Computed values

Task: estimate the scalar-relativistic r²SCAN result for the La + Ir system (two neutral atoms in free space) (lowest electronic state found).
Answer: highest occupied orbital energy (1.5 Å apart) -3.13 eV, highest occupied orbital energy (1.6 Å apart) -3.19 eV, highest occupied orbital energy (1.8 Å apart) -3.43 eV and highest occupied orbital energy (2 Å apart) -3.77 eV

Task: estimate the rev-vdW-DF2 result for dissociation of adsorbed CO into C* and O* on Mo(111).
Answer: C-O distance in the transition state (breaking bond) 1.76 Å, magnitude of the transition state's imaginary frequency (rigid slab) 460 cm-1, net Bader charge on the adsorbate in the transition state -1.73 e and zero-point correction to the forward barrier -0.05 eV

Q: What does PBEsol ΔSCF on r²SCAN+rVV10 geometries give for a C atom (bonded to 3 H and C; C-C 1.54 Å; one of 2 alike) of intact adsorbed AlEt3 on am-Al₂O₃ with a surface F concentration of 7.2 at./nm² (coverage 0.90 per nm²) (remark: not checked against measurements; one small patch, and a learned potential made the glass; the surface is metastable, as it has a lower form; partly dissociated, with a bond stretched by over 18%; a bond of the surface opens)?
A: The core-level C 1s binding-energy shift (relative to C bonded to 3 H and C in gaseous AlEt3) is -0.02 eV.

Q: What does RPBE//r²SCAN+rVV10 give for the reaction Cu* + 2 Cl* + en(g) → Cu vacancy + CuCl2(en)(g) (en = ethylenediamine) at a top Cu atom (originally bonded to 4 Cl) on CuCl2(001) (1.67 nm² cell) (remark: not checked against measurements; a lower magnetic state may exist; its electronic state is in doubt)?
A: The overall reaction energy per atom removed is 0.17 eV.

Q: What does ωB97X-D3(BJ) give for gaseous GaMe2(OCH2CF3) (name: dimethyl(2,2,2-trifluoroethoxo)gallium)?
A: The zero-point energy is 3.263 eV.

Q: What does HSE06 on r²SCAN geometries give for 3C-SiC:Al (F-43m, 1.56% of Si sites, [Al] = 7.6×10²⁰ cm⁻³) (periodic array of neutral dopants, at the undoped r2SCAN lattice, no spin-orbit coupling) (remark: this method missed its lab check)?
A: The optical effective mass of the holes is 0.728 m_e and the unscreened plasma energy is 1.20 eV.

Q: What does LAK on r²SCAN geometries give for an O atom (bonded to 2 In and 1 Ga at 1.84 to 2.06 Å) in amorphous In-Ga-Zn-O (In:Ga:Zn = 1:1:2) (defect-free, quenched sample 2) (remark: such values missed their lab check; a learned potential made the glass)?
A: The quadrupole coupling C_Q of ¹⁷O is 5.86 MHz.

Task: estimate the HSE06 on r²SCAN geometries result for an O atom (bonded to 1 In, 2 Ga and 1 Zn; 3.89 Å from the defect) at interstitial H (charge -1; as a hydroxyl; nearest metals Zn at 2.4 Å, Zn at 2.4 Å, Zn at 2.5 Å, In at 2.7 Å and Ga at 2.8 Å) in InGaZnO₄ in the amorphous state (remark: such values missed their lab check; a learned potential made the glass; metals trap two of the electrons, and in HSE06 such forms are almost never as stable as charge +1; includes a lasting rearrangement of the glass).
Answer: quadrupole coupling C_Q of ¹⁷O 3.46 MHz

Q: What does HSE06 on r²SCAN geometries give for a Zn atom (bonded to 4 O at 1.93 to 2.06 Å) in amorphous In-Ga-Zn-O (In:Ga:Zn = 1:2:1) (defect-free, quenched sample 1) (remark: such values missed their lab check; a learned potential made the glass)?
A: The quadrupole coupling C_Q of ⁶⁷Zn is -21.7 MHz.

Q: What does LAK give for bcc potassium (r2SCAN structure)?
A: The product ρλ of resistivity and mean free path (constant mean free path) is 22.9 ×10⁻¹⁶ Ω m².

Q: What does RPBE on rescaled r²SCAN geometries give for a Nᵢ center in vanadium (No. 229) (under 1 bar each of NH3 and H2, if no compound forms) (remark: the same calculation in r2SCAN missed its lab check on heats of solution; run without spin, though r2SCAN would give the crystal moments; beyond the dilute limit, so only a formal value)?
A: The log10 of the solubility in N atoms per host atom (100 °C) is 27.8, the log10 of the solubility in N atoms per host atom (400 °C) is 16.1 and the log10 of the solubility in N atoms per host atom (800 °C) is 10.9.

Task: estimate the scalar-relativistic r²SCAN result for the F + Br system (two neutral atoms in free space) (lowest electronic state found, spin-unrestricted).
Answer: expectation value of S² (0.45 Å apart) 0.50, expectation value of S² (0.5 Å apart) 2.00, expectation value of S² (0.6 Å apart) 0.00, expectation value of S² (0.7 Å apart) 0.00, expectation value of S² (0.8 Å apart) 0.00 and expectation value of S² (0.9 Å apart) 0.00

Q: What does a mean-field microkinetic model on rev-vdW-DF2 (worse than guessing on published processes) give for thermal ALD of WSi₂ on Si-terminated tetragonal WSi₂(112) using WBr₅ and then SiH₃N(CH₃)₂ (doses: 10 Pa for 2 s then 100 Pa for 10 s, with 5 s purges) (remark: this model missed its lab check; growth from the precursor alone may be false; some by-products' volatility is assumed; saturation is unsure, as dense layers rebuild the surface; no growth of WSi2; that may be false, as this functional puts deposition too far uphill; not yet steady)?
A: The net Si growth per cycle (200 °C) is 0.00 atoms/nm² and the net W growth per cycle (200 °C) is 0.090 atoms/nm².

Task: estimate the PBE0-D3(BJ)/SMD//B3LYP-D4 result for Si-Si bond oxidation by H₂O₂ in water (silicon cluster model Si(SiH₃)₂(OH)-SiH₃) (no further explicit waters, etchant at 1 mol/L, one-step oxidation) (remark: this method missed its lab check; a closed shell was kept, though an open one is lower).
Answer: Gibbs energy barrier at 25 °C (largest rise from the reactants or any minimum reached first) 127.1 kJ/mol and log10 of the Eyring rate per bond in s⁻¹ (25 °C, 1 mol/L of etchant) -9.5

Task: estimate the harmonic transition-state theory on r²SCAN+rVV10//rev-vdW-DF2 result for scission of surface-bound CH₃CH(C)NC(CH₃)O into surface-bound CH₃C(O)N and CH₃CHC on Co(0001) (remark: the same calculation in rev-vdW-DF2 missed its lab check on barriers).
Answer: log10 of the forward rate constant in s⁻¹ (200 °C) 6.3, log10 of the forward rate constant in s⁻¹ (300 °C) 7.5, log10 of the forward rate constant in s⁻¹ (400 °C) 8.3 and log10 of the backward rate constant in s⁻¹ (300 °C, per site at unit coverages) 1.5

Q: What does HSE06 (relaxed in HSE06) give for V_O in a-In-Zn-O (In:Zn = 1:2) (156-atom sample no. 3, Fermi level at the conduction band minimum, against ½O2) (remark: a learned potential made the glass; not checked against measurements)?
A: The lowest formation energy plus long-range migration barrier (charge +2) is 2.71 eV.

Task: estimate the ωB97M-V/SMD//B3LYP-D4 result for the third transition state in the aqueous cleavage of the Si-O bond of Si(OH)F2-OSi(OH)3 (a cluster model of SiO2) by water (3 further explicit waters, in pure water, associative path; at this point: H transfer).
Answer: Si-O Wiberg bond order (bond to the leaving group) 0.45, intrinsic atomic orbital charge on the central Si 1.97 e and intrinsic atomic orbital charge on the leaving O -0.93 e

Q: What does harmonic transition-state theory on rev-vdW-DF2 give for the reaction (MeCp)* + O* → cyclo[C(CH2)CHCHCHCH]* + OH* on Ir(111) (remark: this method missed its lab check on barriers; the barrier may be too low, as DFT didn't follow the whole path)?
A: The log10 of the forward rate constant in s⁻¹ (200 °C, per site at unit coverages) is 2.5, the log10 of the forward rate constant in s⁻¹ (300 °C, per site at unit coverages) is 4.3, the log10 of the forward rate constant in s⁻¹ (400 °C, per site at unit coverages) is 5.6 and the log10 of the backward rate constant in s⁻¹ (300 °C, per site at unit coverages) is 2.1.

Task: estimate the RPBE + Boltzmann transport result for CsCl-type LiPb (remark: the same calculation in r2SCAN missed its lab check; the phonons aren't converged; the lattice has imaginary phonons at 295 K in one or more functionals).
Answer: electron mean free path at 295 K, as ρλ over the phonon-limited resistivity 5.83 nm and current-weighted electron mean free path at 295 K 6.00 nm

Q: What does r²SCAN-D4//ωB97X-D3(BJ) give for the ligand redistribution Ga(C₂H₅)₃(g) + AlCl₃(g) → Ga(C₂H₅)₂Cl(g) + Al(C₂H₅)Cl₂(g) (remark: not checked against measurements)?
A: The reaction enthalpy at 298 K is -14.8 kJ/mol.

Q: What does LAK + Boltzmann transport with a constant mean free path give for Heusler Ni₂CuSb (r2SCAN structure) (remark: the same calculation in r2SCAN missed its lab check; the lattice has imaginary phonons at 295 K in one or more functionals)?
A: The apparent carrier density from the size of the mean Hall coefficient at 295 K is 10.8 ×10²² cm⁻³ and the Hall mobility at 295 K per nm of mean free path is 0.762 cm²/(V s).

Q: What does r²SCAN give for YSn₂ (No. 63) (r2SCAN structure, axes c < a < b)?
A: The ballistic conductance per area (across the (111) plane) is 0.482 ×10¹⁵ S/m².

Task: estimate the r²SCAN+rVV10 result for the reaction N-H* + HfCp(NMe2)3 → N-Hf(C5H5)(NMe2)2* + HNMe2 (HfCp(NMe2)3 = (cyclopentadienyl)tris(dimethylamido)hafnium) at a full inhibitor layer of trichloro(propyl)silane (bound by Si(nPr)Cl3 + H* → SiC3H7Cl2* + HCl; 2.6 per nm²), less one molecule per cell, on a-Si₃N₄ slab terminated by NH₂ (4.3 nm⁻²) and NH (4.3 nm⁻²) (1.16 nm² cell) (remark: one patch of a glass that a learned potential made; the slab has a lower form).
Answer: Bader charge of the reacting H atom at the transition state 0.46 e and Bader charge of the reacting Hf atom at the transition state 2.37 e

Task: estimate the r²SCAN+rVV10 result for the reaction O-[C4H12NSi]* + Hf(NMe2)4 → O-Hf(NMe2)3* + [C4H12NSi]NMe2 (Hf(NMe2)4 = tetrakis(dimethylamido)hafnium) at a full inhibitor layer of bis(dimethylamino)dimethylsilane (bound by SiMe2(NMe2)2 + H* → SiC4H12N* + C2H7N; 2.1 per nm²) on amorphous SiO₂ film surface with an areal OH density of 4.1/nm² (1.45 nm² cell) (remark: one patch of a glass that a learned potential made; the slab has a lower form).
Answer: reacting Si-N distance at the transition state 2.60 Å, reacting Hf-O distance at the transition state 2.64 Å, reacting Si-O distance at the transition state 1.78 Å and reacting Hf-N distance at the transition state 2.14 Å